{"formula": "KPbCl3", "sg": "Pm-3m", "xc": "PET-OMAD-S (machine-learned potential)", "remark": "without LO-TO splitting", "maximum zone-center phonon frequency (no LO-TO splitting) [cm⁻¹]": 145}
{"formula": "WSSe", "case": "2D sheet, biaxial in-plane strain ε = +2%", "xc": "SevenNet-0 (machine-learned potential)", "remark": "without LO-TO splitting", "maximum zone-center phonon frequency (no LO-TO splitting) [cm⁻¹]": 382}
{"formula": "ZrW3N4", "sg": "C2/m", "xc": "PET-OMat-S (machine-learned potential)", "remark": "without LO-TO splitting", "maximum zone-center phonon frequency (no LO-TO splitting) [cm⁻¹]": 606}
{"formula": "Al2NP", "sg": "P3m1", "case": "+1.2% uniaxial strain along [1-100]", "xc": "DFT-PBE", "remark": "doubtful: the k-mesh, or the interpolation on it, may be too coarse; without LO-TO splitting", "maximum zone-center phonon frequency (no LO-TO splitting) [cm⁻¹]": 631}